Computed values

Task: estimate the r2SCAN result for Ga-doped wurtzite Al0.75Sc0.25N with Ga on 16.7% of cation sites ((0001) epitaxial film, 0% biaxial strain, alloy modeled by one Al28Sc12Ga8N48 SQS) (remark: not checked against measurements).
Answer: lattice constant a 3.231 Å and lattice constant c 5.064 Å

Task: estimate the PBEsol result for layered hexagonal Al0.83Sc0.17N doped with 16.7 cat% La, held flat (cell and ions relaxed to zero stress, single Al32Sc8La8N48 SQS cell) (remark: not checked against measurements).
Answer: lattice constant a 3.531 Å and lattice constant c 4.483 Å

Q: What does r2SCAN+rVV10 give for Mg-doped wurtzite ZnO with Mg on 66.7% of cation sites ((0001) epitaxial film, +1% biaxial strain, alloy modeled by one Mg32Zn16O48 SQS) (remark: not checked against measurements)?
A: The lattice constant a is 3.290 Å and the lattice constant c is 5.032 Å.

Q: What does LDA give for layered hexagonal (held flat) Al0.83Sc0.17N with Gd on 16.7% of the cation sites (stress-free, one quasi-random Al32Sc8Gd8N48 cell) (remark: not checked against measurements)?
A: The lattice constant a is 3.458 Å and the lattice constant c is 4.398 Å.

Q: What does r2SCAN give for wurtzite Ga0.75Sc0.25N with La on 12.5% of the cation sites (stress-free, one quasi-random Ga30Sc12La6N48 cell) (remark: not checked against measurements)?
A: The lattice constant a is 3.388 Å and the lattice constant c is 5.288 Å.

Q: What does PBEsol give for rock-salt Al0.67Sc0.33N doped with 2.08 at.% Lu (cation basis) (cell and ions relaxed to zero stress, single Al31Sc16LuN48 SQS cell) (remark: not checked against measurements)?
A: The lattice constant a is 4.228 Å.

Task: estimate the LDA result for polar orthorhombic (Pca21) ZrO2 with Y on 3.12% of the cation sites and Nb on 3.12% of the cation sites (stress-free, one quasi-random Zr30YNbO64 cell) (remark: not checked against measurements).
Answer: lattice constant a 5.216 Å, lattice constant b 5.020 Å and lattice constant c 5.035 Å

Q: What does PBEsol give for calcium-doped HfO2 in the polar Pca2_1 phase, Ca on 3.12% of cation sites with compensating V_O on 1.56% of O sites ((111) epitaxial film, +1% biaxial strain, alloy modeled by one Hf31CaO63 SQS) (remark: not checked against measurements)?
A: The lattice constant a is 5.255 Å, the lattice constant b is 5.044 Å and the lattice constant c is 5.076 Å.

Q: What does r2SCAN+rVV10 give for La-doped wurtzite Al0.75Sc0.25N with La on 8.33% of cation sites ((0001) epitaxial film, 0% biaxial strain, alloy modeled by one Al32Sc12La4N48 SQS) (remark: not checked against measurements)?
A: The lattice constant a is 3.292 Å and the lattice constant c is 5.093 Å.

Q: What does r2SCAN give for wurtzite AlN with Zr on 6.25% of the cation sites and compensating vacancies on 2.08% of the cation sites ((0001) film at -3% biaxial strain, one quasi-random Al44Zr3N48 cell) (remark: not checked against measurements)?
A: The lattice constant a is 3.058 Å and the lattice constant c is 5.067 Å.

Task: estimate the PBEsol result for rock-salt AlN doped with 33.3 at.% Dy (cation basis) (cell and ions relaxed to zero stress, single Al32Dy16N48 SQS cell) (remark: not checked against measurements).
Answer: lattice constant a 4.444 Å

Q: What does r2SCAN give for wurtzite-type AlN with yttrium on 16.7% of the cation sites, segregated to every second (0001) plane (σ = 0, Al40Y8N48 supercell) (remark: not checked against measurements)?
A: The lattice constant a is 3.227 Å and the lattice constant c is 5.109 Å.